Simulation summary

compound  system  method  remark  length of the new Ru-N bond in the product [Å]
TiN(111):NH (one NH in each N site of the next layer to grow)  reaction N-H* + RuCp2 → N-Ru(C5H5)* + CpH (RuCp2 = bis(cyclopentadienyl)ruthenium), A = 0.93 nm² per cell  r²SCAN+rVV10  -  2.06
(101)-oriented α-cristobalite SiO₂ capped with 4.9 NH₂ per nm² of surface  reaction N-H* + RuCp2 → N-Ru(C5H5)* + CpH (RuCp2 = bis(cyclopentadienyl)ruthenium), A = 1.63 nm² per cell  r²SCAN+rVV10  the slab has a lower form; the surface is metastable, as it has a lower form  1.98
β-Si₃N₄(0001) with Si-H and NH surface densities of 6.0 and 6.0 nm⁻²  reaction N-H* + RuCp2 → N-Ru(C5H5)* + CpH (RuCp2 = bis(cyclopentadienyl)ruthenium), A = 1.50 nm² per cell  r²SCAN+rVV10  other bonds change too  1.98